DFT results

Calculations on the (130) surface plane of Ca₂ZrO₄ (Pbam) with DFT (r2SCAN) yield a γ_surf of 1.26 J/m2.

With r2SCAN+rVV10, we obtain for B-niobium pentoxide a bulk modulus B0 of 125 GPa.

Calculations on La2Nb2O7Br2 (P42/m) with DFT (r2SCAN) yield a net spin moment of 0.00 Bohr magnetons per atom.

With r2SCAN+rVV10, we obtain for La₁₄Bi₄O₁₂S₁₅ (C2/m) a formation energy of -2.69 eV atom⁻¹.

With G0W0@r2SCAN (with r2SCAN's spin-orbit coupling added), we obtain for PbSnTe₂ (Pmc2₁) a calculated minimum direct band gap (G0W0+SOC) of 0.49 eV and a calculated energy difference between the lowest direct and fundamental quasiparticle gaps (G₀W₀ including spin–orbit coupling) of 0.03 eV.

Calculations on ScCoSi₂ (Cmcm) with DFT (r2SCAN) yield a formation energy of -0.66 eV atom⁻¹.

With DFT (r2SCAN), we obtain for YNiPt2 (P63/mmc) a maximum local magnetic moment of 0.84 μ_B, a μ0M of 0.16 T, an abs((N_↑ − N_↓)/(N_↑ + N_↓)) at EF of 36 % and an energetic preference for ferromagnetism over the lowest-lying alternative ordering of 9 meV per magnetic atom.

Calculations on SnGe2O6 (C2/c) (start: r²SCAN) with G0W0@r2SCAN yield a minimum direct G0W0 band gap (r2SCAN starting point) of 5.46 eV and a smallest vertical gap minus band gap by single-shot GW on r2SCAN orbitals of 0.14 eV.

Calculations on the hydrogen interstitial in Ca₂GaSbO₆ (R3) with the study of a defect in DD-RSH-CAM (with r2SCAN+rVV10's lattice and size correction) yield a DD-RSH-CAM defect formation energy of the +1 hydrogen interstitial at the valence band edge (relative to gaseous H₂) of -3.66 eV.

With DFT (r2SCAN), we obtain for MgTiN₂ (Fd3̄m) a theoretical density of 4.26 g/cm³, a ΔE vs. competing phases of -118 meV per atom and an atomization energy per atom of 5.56 eV atom⁻¹.

Calculations on Mg₃CdV₄F₁₆ (Cmm2) with r2SCAN+U (remark: the magnetic order is undecided) yield a net spin moment of 0.25 Bohr magnetons per atom.

Calculations on Al₂₃B₅₀ (P1̄) with DFT (r2SCAN) yield a formation energy of -0.07 eV atom⁻¹.

With DFT (r2SCAN), we obtain for GaAl₃ (P6₃/mmc) a formation energy of 0.09 eV atom⁻¹.

With r2SCAN+rVV10, we obtain for the (110) surface of Rb2MgSiTe2Se2 (P-421m) a semi-local DFT ionization potential (IP) of 3.31 eV and an E_vac − E_CBM (semilocal DFT) of 1.07 eV.

With r2SCAN+rVV10, we obtain for the (101̄2) surface plane of La₅Bi₃ (P6₃/mcm) an electron work function of 3.04 eV.

With r2SCAN+rVV10, we obtain for the (011̄2) surface plane of 1T-germanium diiodide a γ_surf of 0.20 J/m2.

With HSE06 with spin-orbit coupling, we obtain for Hg₂ZnS₃ (Cmc2₁) a ΔEg (smallest vertical gap minus band gap, HSE06 with SOC) of 0.00 eV and a decrease in the HSE06 bandgap on including SOC of 0.01 eV.

With r2SCAN+U, we obtain for BiFe2O5 (Pbam) a mean atomic volume of 12.0 Å3/atom.

With DFT (r2SCAN), we obtain for the (010) surface of Zn8FeGa3O9N3 (P1) a r2SCAN molecular adsorption energy of H₂O of -1.20 eV.

Calculations on the (0001) surface of Li24NiZn7P4 (P3m1) (no spin) with DFT (PBEsol) yield a γ_surf of 0.65 J/m2.

Calculations on Ce2ThCmO8 (P4/mmm) with DFT (r2SCAN) yield a maximum local magnetic moment of 5.85 μ_B, a μ0M of 0.00 T and an energetic preference for ferromagnetism over the lowest-lying alternative ordering of -6 meV per magnetic atom.

With DFT (r2SCAN), we obtain for KAlGeO4 (P21) a bulk modulus B0 of 47 GPa.

With DFT (r2SCAN), we obtain for GdY₁₇Ga₆O₃₆ (Cm) a mean atomic volume of 13.3 Å3/atom.

Calculations on Lu₂MgSiO₆ (P2₁/c) with DFT (r2SCAN) yield a formation energy of -3.43 eV atom⁻¹.

Calculations on Mn₅Ge₄O₁₈ (C2/m) with DFT (r2SCAN) yield a modulus of rigidity (G) of 50 GPa and a Young's modulus (Y) of 133 GPa.

With hybrid DFT (HSE06), we obtain for AgCuBeSiTe₄ (I4̄) a formation energy of -0.27 eV atom⁻¹.

Calculations on Ba₂PtAu₂ (Cmce) with DFT (r2SCAN) yield a formation energy of -0.72 eV atom⁻¹.

Calculations on Cs₃Y₁₅Sn₄Se₁₄ (P1̄) with DFT (r2SCAN) yield a mean atomic volume of 28.3 Å3/atom.

With r2SCAN+rVV10, we obtain for BaSr₃Mg₈N₈ (P2/m) a formation energy of -0.90 eV atom⁻¹.

With DFT (r2SCAN), we obtain for In2Zr9N8 (P-3m1) an area-weighted mean surface energy from the Wulff construction of 0.98 J/m2, a percentage of total facet area from the dominant form in the equilibrium morphology of 62 %, a flatness of the crystal's equilibrium form of 3.25, an equilibrium crystal shape (ECS) elongation of 1, a sphericity of the equilibrium crystal shape of 0.72 and a formation energy ΔEf for a 5 nm crystallite of -1.524 eV atom⁻¹.

Calculations on TiTa₂O₃ (P4/mmm) with DFT (r2SCAN) yield a theoretical density of 10.56 g/cm³, a ΔE vs. competing phases of 45 meV per atom, an atomization energy per atom of 7.24 eV atom⁻¹ and a total density of states (TDOS) at EF of 0.16 per eV per atom.

Calculations on the hydrogen interstitial in dinickel phosphide (Fm3̄m) with DFT (r2SCAN) yield a binding energy of a single interstitial H atom of -1.23 eV, a volume change on inserting one H atom of 2.7 Å3 and a change in total magnetic moment of the cell on adding one H atom of 0.00 μ_B.